Calculated properties

Crystal & Case & Functional & Remark & Result \\
\hline
gaseous Rh(hfac) & name: (hexafluoroacetylacetonato)rhodium & G0W0@ωB97X-D3(BJ)//ωB97X-D3(BJ) & not checked against measurements; a ground state's spin is unsure & binding energy of occupied level 25 (counted from the highest, with levels of like energy grouped) 20.8 eV; binding energy of occupied level 26 (counted from the highest, with levels of like energy grouped) 21.9 eV; binding energy of occupied level 27 (counted from the highest, with levels of like energy grouped) 23.6 eV; binding energy of occupied level 28 (counted from the highest, with levels of like energy grouped) 24.5 eV; binding energy of occupied level 29 (counted from the highest, with levels of like energy grouped) 25.4 eV; binding energy of occupied level 30 (counted from the highest, with levels of like energy grouped) 32.5 eV \\
gaseous NbF4(OtBu) & name: (tert-butoxo)tetrafluoroniobium & G0W0@ωB97X-D3(BJ)//ωB97X-D3(BJ) & not checked against measurements & binding energy of occupied level 25 (counted from the highest, with levels of like energy grouped) 36.1 eV \\
gaseous NiCl2(OMe2) & name: dichloro(dimethyl ether)nickel & G0W0@ωB97X-D3(BJ)//ωB97X-D3(BJ) & not checked against measurements & binding energy of occupied level 25 (counted from the highest, with levels of like energy grouped) 15.4 eV; binding energy of occupied level 26 (counted from the highest, with levels of like energy grouped) 15.5 eV; binding energy of occupied level 27 (counted from the highest, with levels of like energy grouped) 17.7 eV; binding energy of occupied level 28 (counted from the highest, with levels of like energy grouped) 17.8 eV; binding energy of occupied level 29 (counted from the highest, with levels of like energy grouped) 18.1 eV; binding energy of occupied level 30 (counted from the highest, with levels of like energy grouped) 22.7 eV \\